Calculated properties

RPBE//r2SCAN+rVV10 run on Ru(0001) with 1.0 Cl per nm² on its terrace, etch step *RuO2 + *Cl → RuO2Cl(g) (the Ru is an adatom, and takes Cl from the terrace), 1.01 nm² cell (remark: not checked against measurements; a structure isn't fully relaxed; its electronic state is in doubt) finished: E_act = 1.20 eV
DD-PBE0 on HSE06 geometries run on zircon (ZrSiO4), substitutional P on the Si site, charge 0, spin 1/2, about Cs symmetry, nucleus: Zr with 8 O at 2.19 to 2.33 Å, with the most spin (remark: not checked against measurements; this charge is never the stable one) finished: CQ(⁹¹Zr) = -55.7 MHz
HSE06 on r2SCAN geometries run on amorphous InGaZnO_x (In/Ga/Zn molar ratio 1/3/6), Zn atom (bonded to 4 O at 1.93 to 2.03 Å) (the lower in coupling of 2 such), quenched, defect-free, sample ID 8 (remark: such values missed their lab check; a learned potential made the glass) finished: ⁶⁷Zn quadrupolar coupling constant C_Q = -20.0 MHz
HSE run on α-CaF2, F self-interstitial paired with substitutional O on the F site, minimum-energy configuration at every charge state (remark: the spin is unsure; not checked against measurements) finished: ε(0/1-) − Ev = 3.87 eV, pressure coefficient of the (0/-1) transition level relative to the valence band maximum = 11 meV/GPa, linear pressure coefficient of E_CBM − ε(0/-1) = 65 meV/GPa
r²SCAN run on amorphous Ga-Zn mixed oxide with a molar Ga-to-Zn ratio of 2:1, O atom (bonded to 2 Ga and 1 Zn; 3.42 Å from the defect) at interstitial H (charge +1; as a hydroxyl; nearest metals Ga at 2.3 Å, Zn at 2.6 Å, Zn at 2.6 Å, Ga at 3.0 Å and Zn at 3.3 Å) (remark: such values missed their lab check; a learned potential made the glass) finished: C_Q (e²qQ/h) of ¹⁷O = 5.72 MHz, EFG tensor asymmetry = 0.41
r²SCAN run on single interstitial Ir atom in a-Si4O5N2, charge q = 0, average of all cells (remark: a learned potential made the glass) finished: Bader atomic charge of Ir at the TS of the hop = -0.12 e, total spin magnetic moment at the top of the migration barrier = 1 μ_B, first-neighbor distance of Ir at the saddle point for migration = 2.04 Å, distortion energy of the amorphous matrix at the saddle point for migration = 2.62 eV
LAK ΔSCF on r2SCAN geometries run on TiN(001)/m-HfO2(010)/TiN(001) stack with 7.5 extra O atoms per nm², Ti atom (bonded to 6 N at 1.96 to 2.34 Å; bonded to the added N; 0.3 Å into the electrode from the electrode's outer plane) at N on O's site (1.5 Å into the monoclinic HfO2(010) from the electrode's outer plane) in a stack (remark: atoms' shifts narrowly missed their lab check; one small model of the interface; includes a wider rearrangement of the stack) finished: Ti 2p chemical shift relative to the same atom in the absence of the defect = -0.65 eV
optB88-vdW on rev-vdW-DF2 geometries run on unpassivated (10-10) face of wurtzite ZnO, ordered monolayer of the carboxylic acid C3H6O2 (R-COOH → RCOO* + H*, R = ethyl, H* on a surface anion), 1-molecule cell, 2.98 molecules/nm² (remark: not checked against measurements) finished: monolayer formation energy per molecule from the uncoated substrate and the vapor (negative values favorable) = -2.62 eV
r2SCAN ΔSCF run on amorphous In2O3 (a-In2O3), O atom (of a hydroxyl; neighbours In at 2.16 Å (which has 6 O), In at 2.19 Å (5 O), In at 2.63 Å (6 O); H at 0.978 Å; 0.98 Å from the defect) at two interstitial H from a split H2 (charge 0; as one H on metal and a hydroxyl; the metals nearest to either H are In at 1.9 Å, In at 2.1 Å, In at 2.6 Å, In at 2.6 Å and In at 3.1 Å) (remark: a learned potential made the glass; includes a lasting rearrangement of the glass) finished: O 1s BE shift vs. mean O BE of the defect-free film = 1.35 eV
HSE06 ΔSCF on r2SCAN geometries run on amorphous InGaZnO_x (In/Ga/Zn molar ratio 3/2/1), In atom (neighbours O at 2.14, 2.15, 2.17, 2.21 and 2.21 Å; H at 1.87 Å; nearest metal Ga at 3.08 Å; 1.87 Å from the defect) at an O vacancy holding one H (charge +1; as H on metal; the missing O was bonded to 2 In and 1 Ga; nearest metals In at 1.9 Å, In at 2.1 Å, Ga at 2.7 Å, Ga at 3.1 Å and Ga at 3.4 Å) (remark: not checked against measurements; a learned potential made the glass; without the cell's charged background, about 0.2 eV higher per unit of positive charge) finished: In 3d BE shift vs. mean In BE of the defect-free film = -0.14 eV
G0W0@ωB97X-D3(BJ)//ωB97X-D3(BJ) run on gaseous GaMe2(OAc), name: (acetato)dimethylgallium (remark: not checked against measurements) finished: binding energy of occupied level 8, counted from the highest, with levels of like energy grouped = 16.2 eV, binding energy of occupied level 9, counted from the highest, with levels of like energy grouped = 16.5 eV, binding energy of occupied level 10, counted from the highest, with levels of like energy grouped = 18.6 eV, binding energy of occupied level 11, counted from the highest, with levels of like energy grouped = 21.8 eV, binding energy of occupied level 12, counted from the highest, with levels of like energy grouped = 22.1 eV, binding energy of occupied level 13, counted from the highest, with levels of like energy grouped = 24.4 eV
PBE0-D3(BJ)/SMD//B3LYP-D4 run on rupture of the Si–O bond of Si(OH)3-OSi(NH2)3 (a model cluster for silicon oxynitride) by a water molecule with the aid of H3PO4 in aqueous solution, 3 added explicit waters, c(etchant) = 1 mol/L, associative path instead of the lowest path located (remark: this method missed its lab check) finished: Gibbs energy of activation at 25 °C taken as the largest increase from the reactants or any preceding minimum = 84.1 kJ mol⁻¹
PBE0-D3(BJ)//ωB97X-D3(BJ) run on the reactant complex of the gas-phase protolysis PtH2F4 + H2 → PtH3F3 + HF, singlet (remark: not checked against measurements; strong spin-orbit coupling is left out) finished: enthalpy relative to the separated reactants at 298 K = -71.3 kJ mol⁻¹
DD-PBE0 on HSE06 geometries run on HfO2 in Pca2_1, substitutional Si on the Hf site paired with substitutional N on the O site, charge 0, spin 1/2, on the O site with 3 Hf at a mean 2.10 Å, about C1 symmetry, nucleus: O with 3 Hf at 2.01 to 2.16 Å, 2.88 Å from the atom with the most spin (remark: this charge is never the stable one; the electron may be partly the host's own) finished: ¹⁷O isotropic hyperfine coupling constant = -5.82 MHz, anisotropic ¹⁷O hyperfine coupling constant b (A∥ = a + 2b) = -2.88 MHz, ¹⁷O quadrupole coupling constant = 1.91 MHz, Voronoi atomic spin population ρ = 0.015 electrons
PBEsol on r2SCAN geometries run on Ta2C in P-3m1, substitutional La on the Ta site, element-rich limits at μi = μi(pure element) or where a vacancy formation energy reaches zero, other compounds neglected (remark: not checked against measurements) finished: defect formation energy of dissolved La, Ta-rich chemical potentials, bulk La reference = 4.43 eV, defect formation energy of dissolved La, C-rich chemical potentials, bulk La reference = 3.43 eV
r2SCAN molecular dynamics run on (2×1)-reconstructed Si(100) surface with one H per dimer atom, of which 0.8 per nm² are then replaced with I, recoil ejection of I from the surface, 4.331 eV I recoil perpendicular to and away from the surface, outermost site, 1 I–Si surface bond, cell area 1.18 nm², 0 K, one run finished: instantaneous Ek of I in the surface-normal direction at 20.59 fs = 3.72 eV, instantaneous Ek of I in the surface-normal direction at 42.59 fs = 2.79 eV, instantaneous Ek of I in the surface-normal direction at 71.19 fs = 1.79 eV, instantaneous Ek of I in the surface-normal direction at 104.19 fs = 1.05 eV, instantaneous Ek of I in the surface-normal direction at 148.19 fs = 0.68 eV